First-principles data

compound  space group  theory  formation energy [eV/atom]
Sc2CoP  P21/m  r²SCAN  -0.90
CsPbSn  P4/nmm  r²SCAN  -0.30